Calculated properties

Calculations on MgPbSnSe3 in P3m1 with PBEsol yield an elastic modulus C44 of 40.71 GPa, a Hill-averaged Poisson ratio of 0.284, a polycrystalline P-wave velocity of 3.860 km s⁻¹, a polycrystalline shear wave velocity of 2.118 km s⁻¹ and a θD from the mean sound velocity of 239.9 K.
Calculations on Sc2Se3 (scandium(III) selenide) in R-3 with SevenNet-l3i5 (machine-learned potential) yield an elastic modulus C44 of 24.46 GPa, a Hill-averaged Poisson ratio of 0.268, a polycrystalline P-wave velocity of 4.313 km s⁻¹, a polycrystalline shear wave velocity of 2.427 km s⁻¹ and a θD from the mean sound velocity of 275.1 K.
Calculations on CrFe3 in Pm-3n with PBEsol (remark: doubtful) yield an elastic modulus C44 of 86.31 GPa, a maximum site-projected spin moment of 2.104 μB, a Hill-averaged Poisson ratio of 0.258, a polycrystalline P-wave velocity of 6.603 km s⁻¹, a polycrystalline shear wave velocity of 3.773 km s⁻¹ and a θD from the mean sound velocity of 560.3 K.
With SevenNet-0 (machine-learned potential), we obtain for Fe7Ni in I4/mmm an elastic modulus C44 of 97.38 GPa, a Hill-averaged Poisson ratio of 0.296, a polycrystalline P-wave velocity of 4.589 km s⁻¹, a polycrystalline shear wave velocity of 2.470 km s⁻¹ and a θD from the mean sound velocity of 363.3 K.
With PBEsol, we obtain for HfFe4Co in F-43m an elastic modulus C44 of 103.0 GPa, a maximum site-projected spin moment of 1.805 μB, a Hill-averaged Poisson ratio of 0.290, a polycrystalline P-wave velocity of 5.410 km s⁻¹, a polycrystalline shear wave velocity of 2.941 km s⁻¹ and a θD from the mean sound velocity of 423.3 K.
With SevenNet-0 (machine-learned potential), we obtain for Mn2Cu9Sb in P4/mmm an elastic modulus C44 of 33.74 GPa, a Hill-averaged Poisson ratio of 0.377, a polycrystalline P-wave velocity of 3.994 km s⁻¹, a polycrystalline shear wave velocity of 1.775 km s⁻¹ and a θD from the mean sound velocity of 252.4 K.
Calculations on Re3Si in Fm-3m with r2SCAN yield an elastic modulus C44 of 69.69 GPa, a Hill-averaged Poisson ratio of 0.411, a polycrystalline P-wave velocity of 4.936 km s⁻¹, a polycrystalline shear wave velocity of 1.922 km s⁻¹ and a θD from the mean sound velocity of 269.0 K.
With PBEsol, we obtain for WO2 in Fm-3m an elastic modulus C44 of 84.07 GPa and a Hill-averaged Poisson ratio of 0.434.